Computed values

According to r²SCAN, C2 Zr3 [Fddd] has a real permittivity ε′ at 633 nm of 2.4 and an absorptive part ε$_2$ of the complex permittivity for 633 nm light of 14.